DFT results

[DFT-r2SCAN] Ac2AsH2I (P-3m1): E_f = -1.34 eV per atom
[DFT-r2SCAN] CrPdAs (Pnma): E_f = -0.34 eV per atom
[r²SCAN+U] RbBe2MoF8 (R-3): E_f = -3.23 eV per atom
[DFT-r2SCAN] BaCuIrO₆ (C2): E_f = -1.21 eV per atom
[r²SCAN+rVV10] PbTm₂Se₄ (Pnma): E_f = -1.74 eV per atom
[r²SCAN+rVV10] Ra₃Zr₂S₇ (I4/mmm): E_f = -2.18 eV per atom
[r²SCAN+U] CrV₂MoO₆ (R3): E_f = -2.32 eV per atom
[r²SCAN+U] KSn₂MoF₈ (P1̄): E_f = -2.65 eV per atom
[DFT-r2SCAN] SrPt₆Au₆ (Immm): E_f = -0.24 eV per atom
[DFT-r2SCAN] Y₄Pd₁₅Bi (P4/mmm): E_f = -0.76 eV per atom
[DFT-r2SCAN] Sr₂Pd₃Ga (P6₃/mmc): E_f = -0.66 eV per atom
[r²SCAN+U] Sr₂VMoO₆ (Cmmm): E_f = -2.79 eV per atom
[DFT-r2SCAN] Sc2Co2Ga3 (C2/m): E_f = -0.47 eV per atom
[DFT-r2SCAN] FeCoGeSi (P21): E_f = -0.14 eV per atom
[r²SCAN+rVV10] La₆Bi₂Sb₃Te (C2/m): E_f = -1.53 eV per atom
[r²SCAN+rVV10] LiPbVO4 (P21/m): E_f = -2.24 eV per atom
[r²SCAN+rVV10] Os₂OCl₈ (C2/m): E_f = -0.71 eV per atom
[r²SCAN+U] PbCdNiO₄ (Imma): E_f = -1.22 eV per atom
[DFT-r2SCAN] Nb₃Fe (Pm3̄n): E_f = 0.03 eV per atom
[DFT-r2SCAN] MgPdAgAu (F4̄3m): E_f = -0.39 eV per atom
[DFT-r2SCAN] ThHfFe2H6 (R-3m): E_f = -0.38 eV per atom
[DFT-r2SCAN] ZnAl₂ (P3̄m1): E_f = 0.03 eV per atom
[r²SCAN+rVV10] Y6FeBi2 (P-62m): E_f = -0.52 eV per atom
[r²SCAN+U+rVV10] Rb₂VCl₄ (I4/mmm): E_f = -2.00 eV per atom